Simulation summary

Compound  System  Functional  Remark  d_Ta-H [Å]  Lower end of the Ta–Ta bond-length range [Å]  Largest bond length d(Ta–Ta) [Å]
bare (110)-oriented tantalum surface  surface Ta atom (bonded to H and 10 Ta; level with the adsorbate-free surface's top heavy atom; one of 2 alike) beside reacted AlMe2(OiPr) (split into C5H12AlO (on Ta) and H (on Ta)), at a coverage of 0.81/nm²  r2SCAN+rVV10  other products may be lower  1.99  2.78  3.31